dielectric-dependent PBE0 predicts that the interface between amorphous Si$_{0.9}$Al$_{0.1}$O$_{1.95}$ and gallium nitride (remark: a learned potential made the glass) has a calculated E$_g$ (insulator) of 9.32 eV.
dielectric-dependent PBE0 gives amorphous Al0.5Y0.5O0.91N0.39 on 4H-SiC (remark: a learned potential made the glass) a calculated E$_g$ (insulator) of 4.56 eV.
dielectric-dependent PBE0 predicts that amorphous Hf0.8Ti0.2O2 on GaN (remark: a learned potential made the glass) has a calculated E$_g$ (insulator) of 5.59 eV.
dielectric-dependent PBE0 gives the interface between amorphous La$_{0.8}$Al$_{0.2}$O$_{1.5}$ and 4H-SiC (remark: a learned potential made the glass) a calculated E$_g$ (insulator) of 5.49 eV.
dielectric-dependent PBE0 gives amorphous Al0.5Si0.5O0.7N0.7 on 4H-SiC (remark: a learned potential made the glass) a calculated E$_g$ (insulator) of 5.86 eV.
dielectric-dependent PBE0 gives the interface between amorphous Si$_{0.4}$Zr$_{0.6}$O$_2$ and 4H-SiC (remark: a learned potential made the glass) a calculated E$_g$ (insulator) of 6.73 eV.
dielectric-dependent PBE0 predicts that the interface between amorphous B$_2$Si$_2$O$_7$ and gallium nitride (remark: a learned potential made the glass) has a calculated E$_g$ (insulator) of 10.4 eV.
dielectric-dependent PBE0 predicts that the interface between amorphous Si$_{0.6}$Y$_{0.4}$O$_{1.31}$N$_{0.33}$ and 4H-SiC (remark: a learned potential made the glass) has a calculated E$_g$ (insulator) of 6.09 eV.
dielectric-dependent PBE0 gives the interface between amorphous lanthanum disilicate and 4H-SiC (remark: a learned potential made the glass) a calculated E$_g$ (insulator) of 6.75 eV.
dielectric-dependent PBE0 gives the interface between amorphous zirconia and 4H-SiC (remark: a learned potential made the glass) a calculated E$_g$ (insulator) of 5.45 eV.
dielectric-dependent PBE0 gives the interface between amorphous Al$_2$Ti$_2$O$_7$ and 4H-SiC (remark: a learned potential made the glass) a calculated E$_g$ (insulator) of 5.57 eV.
dielectric-dependent PBE0 predicts that the interface between amorphous Al$_2$Zn$_2$O$_5$ and gallium nitride (remark: a learned potential made the glass) has a calculated E$_g$ (insulator) of 5.30 eV.
dielectric-dependent PBE0 predicts that the interface between amorphous AlN$_{0.27}$O$_{1.09}$ and gallium nitride (remark: a learned potential made the glass) has a calculated E$_g$ (insulator) of 5.92 eV.
dielectric-dependent PBE0 predicts that the interface between amorphous Al$_{0.5}$Si$_{0.5}$O$_{1.07}$N$_{0.46}$ and 4H-SiC (remark: a learned potential made the glass) has a calculated E$_g$ (insulator) of 6.42 eV.
dielectric-dependent PBE0 predicts that amorphous HfMgO3 on GaN (remark: a learned potential made the glass) has a calculated E$_g$ (insulator) of 6.17 eV.
dielectric-dependent PBE0 predicts that amorphous Al0.7B0.3N1 on GaN (remark: a learned potential made the glass) has a calculated E$_g$ (insulator) of 4.56 eV.